Simulation summary

ScNb₃(PO₄)₆ [R3] by r2SCAN → electron mass (in the ab plane) 6.9 m_e, electron mass (along c) 7.9 m_e
Ca₂TiWO₆ [P1̄] by r²SCAN+U → electron mass (at 21° from [1−10]) 0.51 m_e, electron mass (at 21° from [110]) 0.55 m_e, electron mass (normal to the ab plane) 5.2 m_e
YGaTe₃ [Ama2] by r²SCAN+rVV10 → electron mass (along a) 0.16 m_e, electron mass (along c) 0.44 m_e, electron mass (along b) 0.59 m_e
KFe2PdBr8 [Cm] by r²SCAN+U+rVV10 → electron mass (along b) 1.1 m_e, electron mass (at 6° from c) 19 m_e, electron mass (at 6° from the normal to the bc plane) 29 m_e
Na₃Tl₂AcO₆ [C2/m] by r2SCAN → electron mass (at 22° from [10−1]) 0.36 m_e, electron mass (across that direction) 0.29 m_e
ABW-type LiZnPO₄·H₂O by r2SCAN → electron mass (along c) 0.52 m_e, electron mass (along a) 0.53 m_e, electron mass (along b) 0.57 m_e
Ca2HgCl6 [C2/m] by r²SCAN+rVV10 → electron mass (along b) 0.51 m_e, electron mass (at 8° from a) 0.65 m_e, electron mass (at 8° from the normal to the ab plane) 0.75 m_e
MnC5O5I [Cmcm] by r²SCAN+U+rVV10 → electron mass (along a) 2.1 m_e, electron mass (along c) 2.5 m_e, electron mass (along b) 3.7 m_e
Rb2PuO2F4 [C2/m] by r2SCAN → electron mass (along b) 22 m_e
KNa₂FeH₆ [P1̄] by r2SCAN → electron mass (along [1−10]) 1.9 m_e, electron mass (at 7° from [110]) 25 m_e
C₈H₈Cl₄N₄Zn [Cmcm] by r²SCAN+rVV10 → electron mass (along c) 1.1 m_e, electron mass (along b) 12 m_e
C12H11ClN4O2 [P-1] by r²SCAN+rVV10 → electron mass (at 4° from [11−1]) 4.0 m_e, electron mass (at 25° from the normal to the bc plane) 29 m_e, electron mass (at 29° from [011]) 38 m_e
MgF2 [I41/amd] by r2SCAN → electron mass (in the ab plane) 0.57 m_e, electron mass (along c) 0.56 m_e
Na₂TcBr₆ [P2₁/c] by r²SCAN+rVV10 → electron mass (along b) 2.1 m_e, electron mass (along a) 3.2 m_e
RbYVCl6 [P-31c] by r²SCAN+U+rVV10 → electron mass (in the ab plane) 4.3 m_e, electron mass (along c) 30 m_e
LaCeTaN₄ [Cmcm] by r2SCAN → electron mass (along a) 0.24 m_e, electron mass (along c) 0.25 m_e
FrRbH₂Cl₄ [I422] by r²SCAN+rVV10 → electron mass (in the ab plane) 0.43 m_e, electron mass (along c) 0.40 m_e
CsYCdTe3 [Cmcm] by r²SCAN+rVV10 → electron mass (along a) 0.25 m_e, electron mass (along c) 1.4 m_e, electron mass (along b) 2.7 m_e
LaTeCl [P4/nmm] by r²SCAN+rVV10 → electron mass (in the ab plane) 0.35 m_e, electron mass (along c) 0.87 m_e
Sm(SO₄)(OH) [P2₁/c] by r2SCAN → electron mass (at 4° from [101]) 1.4 m_e, electron mass (at 21° from a) 2.3 m_e, electron mass (along b) 7.0 m_e
C8H12CdN6S4 [P21/c] by r²SCAN+rVV10 → electron mass (at 2° from a) 1.6 m_e, electron mass (at 2° from the normal to the ab plane) 22 m_e, electron mass (along b) 32 m_e
Rb₂TcO₄ [Pnma] by r2SCAN → electron mass (along b) 3.3 m_e, electron mass (along a) 8.4 m_e, electron mass (along c) 14 m_e
SrGe(AsO4)2 [C2/m] by r2SCAN → electron mass (along b) 0.36 m_e, electron mass (at 10° from the normal to the bc plane) 0.52 m_e, electron mass (at 10° from c) 0.57 m_e
K₂NiF₄ [I4/mmm] by r²SCAN+U → electron mass (in the ab plane) 3.2 m_e